DFT results

Calculations on V replacing S in isolated single-layer 2H-MoS2 with rev-vdW-DF2 (remark: not checked against measurements) yield a neutral defect formation energy referenced to bcc V and α-S of 4.04 eV. Calculations on Ga on Se's site in free-standing monolayer 2H-WSe2 with hybrid DFT (HSE06) (remark: a lower bound, as the guest's own compounds aren't counted; not checked against measurements) yield a neutral defect formation energy under W-rich conditions, with μ_Ga referenced to solid Ga of 2.57 eV and a neutral defect formation energy under Se-rich conditions, with μ_Ga referenced to solid Ga of 3.54 eV. Calculations on an adatom of Sn on free-standing monolayer 2H-WS2 with rev-vdW-DF2 (remark: not checked against measurements) yield a neutral formation energy referenced to α-Sn of 2.25 eV.